| Formula | Symmetry | Case | Theory | Remark | Result |
|---|---|---|---|---|---|
| freestanding (111) film of cubic-phase CeO₂ (fluorite, space group Fm-3m) with a thickness of 5 cation layers | - | bare slab, in-plane cell relaxed, areas from the unrelaxed cell | PBEsol on r²SCAN+rVV10 geometries | not checked against measurements | surface energy (mean of both faces) 0.74 J/m2; energy relative to the bulk cubic (fluorite, Fm-3m) phase 235.0 meV per cation; magnitude of the difference between its faces' vacuum levels 0.01 eV |
| aqueous cleavage of the Si-O bond of Si(OH)3-OB(OH)3⁻ (a cluster model of borosilicate glass) by H3PO4 with H3O⁺ | - | associative route in 1 M pre-associated etchant with 3 extra explicit solvent waters, an alternative to the lowest-lying route located | r²SCAN-D4/SMD//B3LYP-D4 | this method missed its lab check | Gibbs energy barrier at 25 °C (largest rise from the reactants or any minimum reached first) 58.6 kJ/mol |
| reaction CH₃CH(CH₃)OH* → CH₃CH(CH₃)O* + H* on Ru(0001) precovered with 1.3 DMPD per nm² | - | 1.59 nm² cell, dmpd: 2,4-dimethylpentadienyl | optB88-vdW//rev-vdW-DF2 | the same calculation in rev-vdW-DF2 missed its lab check on clean surfaces' barriers; any barrier to entering the layer is left out | energy of the transition state relative to the gas-phase reactant -0.23 eV |
| the reaction Hf(MeCp)* → Hf* + (MeCp)* on Si-terminated HfSi(210) (axes b < c < a) | - | - | harmonic transition-state theory on rev-vdW-DF2 | this method missed its lab check on barriers; a much lower path may exist | log10 of the forward rate constant in s⁻¹ (200 °C) -8.2; log10 of the forward rate constant in s⁻¹ (300 °C) -4.5; log10 of the forward rate constant in s⁻¹ (400 °C) -1.9; log10 of the backward rate constant in s⁻¹ (300 °C, per site at unit coverages) 9.1 |
| Re on Ta's site in amorphous TaC | - | mean over sites | PBEsol on r²SCAN geometries | not checked against measurements; a learned potential made the glass | substitution energy (against bulk Re and bulk Ta) 1.53 eV |
| Mg occupying Si sites at the coincidence-lattice interface of tetragonal WSi₂(110) against Ti-terminated TiN(111) | - | area per solute 0.71 nm², supercell with 4:9 surface cells, rotation angle 0.2°, in-plane strains in TiN of 1.2% and 0.4% | DFT-PBEsol | the same calculation in r2SCAN missed its lab check; an idealized interface, with no sites tried inside the TiN; the conductor would break within itself first | Rice-Wang change in the work of separation per solute atom (negative if embrittling) (solute on the TiN fracture surface) -0.13 eV |
| the second transition state in the aqueous cleavage of the Si-N bond of SiF3-N(SiH3)2 (a cluster model of silicon nitride) by water | - | 4 further explicit waters, in pure water, associative path; at this point: H transfer | B3LYP-D4/C-PCM | - | Si-N distance (bond to the leaving group) 1.742 Å; magnitude of the imaginary frequency 502 cm-1 |
| the reaction Al(MeCp)Cl* → Al(MeCp)* + Cl* on Al-terminated D023-ZrAl3(110) | - | - | optB88-vdW//rev-vdW-DF2 | this method puts whole depositions too far uphill | reaction energy (each species adsorbed separately) -0.01 eV |
| Si(100)-(2×1), with one H on each dimer atom | - | etch step (*Si)2(*SiH)Si• + CH3F(g) → (*Si)2(*SiH)SiF + CH3(g) (the dangling bond taking F from CH3F), 1.18 nm² cell | transition-state theory on HSE06-D3(BJ)//r²SCAN+rVV10 with a CCSD(T) cluster correction | this method missed its lab check on barriers; semilocal DFT tends to lower or remove radicals' barriers | log10 of the rate of crossing the barrier in s⁻¹ (from the gas at 1 Torr, per free site, 25 °C) -12.0; log10 of the rate of crossing the barrier in s⁻¹ (from the gas at 1 Torr, per free site, 250 °C) -5.1; log10 of the rate of crossing the barrier in s⁻¹ (from the gas at 1 Torr, per free site, 600 °C) -1.3; log10 of the rate constant of crossing the barrier in s⁻¹ (from the adsorbed state, 25 °C) -5.2; log10 of the rate constant of crossing the barrier in s⁻¹ (from the adsorbed state, 250 °C) 2.5 |
| amorphous Ga-Zn oxide (Ga:Zn = 1:5) | - | Zn atom (with a share of the trapped electrons; neighbours O at 1.79, 1.83 and 2.50 Å; nearest metal Zn at 2.81 Å; 2.21 Å from the defect) at an O vacancy (charge 0; the missing O was bonded to 1 Ga and 2 Zn; nearest metals Ga at 1.5 Å, Zn at 1.5 Å, Zn at 2.2 Å, Zn at 3.2 Å and Zn at 3.6 Å) | LAK on r²SCAN geometries | such values missed their lab check; a learned potential made the glass | quadrupole coupling C_Q of ⁶⁷Zn -56.6 MHz; field-gradient asymmetry η 0.02 |
| cubic boron nitride | F-43m, No. 216 | substitutional potassium impurity at the boron site (K_B) | DFT-HSE06 | - | distance from the K atom to its nearest neighbour, N (charge +2) 2.02 Å; displacement of the K atom from the lattice site (charge +2) 0.01 Å; distance from the K atom to its nearest neighbour, N (charge +1) 1.96 Å; displacement of the K atom from the lattice site (charge +1) 0.22 Å; distance from the K atom to its nearest neighbour, N (charge 0) 1.91 Å; displacement of the K atom from the lattice site (charge 0) 0.34 Å |
| the reaction Al(hfac)Cl* → Al(hfac)* + Cl* on Al/Cu-terminated η2-CuAl(001) (axes b < c < a) | - | hfac: hexafluoroacetylacetonate | harmonic transition-state theory on RPBE//rev-vdW-DF2 | - | log10 of the forward rate constant in s⁻¹ (200 °C) 4.2; log10 of the forward rate constant in s⁻¹ (300 °C) 5.7; log10 of the forward rate constant in s⁻¹ (400 °C) 6.7; log10 of the backward rate constant in s⁻¹ (300 °C, per site at unit coverages) 9.5 |